DFT results

We ran PBEsol + Landauer transport on the Σ25 (534)[11-2] symmetric tilt grain boundary in fcc Ir (remark: the same calculation in r2SCAN missed its lab check) and found that its area-normalized resistance is 0.570 fΩ m², its average electron reflection coefficient is 52.8 % and its area-normalized Landauer conductance is 0.9257 ×10¹⁵ S/m².
We ran PBEsol + Landauer transport on the Σ11 (554)/(-1-18)[1-10] asymmetric tilt grain boundary in bcc W (remark: the same calculation in r2SCAN missed its lab check) and found that its area-normalized resistance is 1.71 fΩ m², its average probability that an electron coming from the (554) grain is reflected is 61.1 %, its average probability that an electron coming from the (-1-18) grain is reflected is 62.4 % and its area-normalized Landauer conductance is 0.3607 ×10¹⁵ S/m².
When the asymmetric 51.7° grain boundary (6 -8 5)/(2 0 -1) (Σ25) in CsCl-type RuAl is calculated with LAK + Landauer transport (remark: the same calculation in r2SCAN missed its lab check on pure metals' clean boundaries; a form of nearly equal energy has another resistance), the area-normalized resistance is 1.51 fΩ m², the average probability that an electron coming from the (6 -8 5) grain is reflected is 67.8 %, the average probability that an electron coming from the (2 0 -1) grain is reflected is 66.7 % and the area-normalized Landauer conductance is 0.4443 ×10¹⁵ S/m².
We ran LAK + Landauer transport on the Σ99 (7 7 10)[1-10] symmetric tilt grain boundary in bcc Mo (remark: the same calculation in r2SCAN missed its lab check) and found that its area-normalized resistance is 0.782 fΩ m², its average electron reflection coefficient is 47.5 % and its area-normalized Landauer conductance is 0.6075 ×10¹⁵ S/m².
When the fcc Rh(111) / 3.6 O atoms per nm² / fcc Rh(111) junction (listed from the bottom up, close-packed rows parallel, the two leads aligned) is calculated with r2SCAN + Landauer transport (remark: this method missed its lab check on sharp joins of pure metals; an idealized interface; it has moments that may be an artifact), the area-normalized resistance is 0.183 fΩ m², the average electron reflection coefficient is 28.4 % and the area-normalized Landauer conductance is 1.555 ×10¹⁵ S/m².
When the fcc Cu(111)/C/fcc Cu(111) junction with 7.5 C atoms per nm² (listed from the bottom up, close-packed rows parallel, the two leads twinned) is calculated with r2SCAN + Landauer transport (remark: this method missed its lab check on sharp joins of pure metals; an idealized interface; a lower structure may exist), the area-normalized resistance is 0.567 fΩ m², the average electron reflection coefficient is 38.8 % and the area-normalized Landauer conductance is 0.6833 ×10¹⁵ S/m².
We ran r2SCAN + Landauer transport on the fcc Al(111)/C/fcc Al(111) junction with 8 C atoms per nm² (listed from the bottom up, close-packed rows parallel, the two leads aligned) (remark: this method missed its lab check on sharp joins of pure metals; an idealized interface) and found that its area-normalized resistance is 0.605 fΩ m², its average electron reflection coefficient is 45.9 % and its area-normalized Landauer conductance is 0.7581 ×10¹⁵ S/m².